Q: What does DFT (r2SCAN) give for an O atom (bonded to 4 Zn; 3.06 Å from the defect) at an O vacancy (charge +2; the missing O was bonded to 1 In, 1 Ga and 1 Zn; nearest metals Zn at 2.3 Å, In at 2.6 Å, Ga at 2.7 Å, Zn at 3.2 Å and In at 3.4 Å) in amorphous-phase InGaZnO4 (remark: such values missed their lab check; a learned potential made the glass)?
A: The electric quadrupole coupling constant C_Q of the O-17 nucleus is -2.59 MHz and the electric field gradient asymmetry parameter is 0.82.

Task: estimate the DFT (r2SCAN) result for an O atom (bonded to 2 In and 2 Zn; 3.57 Å from the defect) at an O vacancy holding one H (charge +1; as H on metal; the missing O was bonded to 1 In and 3 Zn; nearest metals In at 2.0 Å, Zn at 2.1 Å, Zn at 2.2 Å, Zn at 2.7 Å and Zn at 3.2 Å) in a-InGaZnO (In:Ga:Zn = 3:1:1) (remark: such values missed their lab check; a learned potential made the glass; the sign means little, as η is near 1).
Answer: electric quadrupole coupling constant C_Q of the O-17 nucleus -1.50 MHz and electric field gradient asymmetry parameter 0.92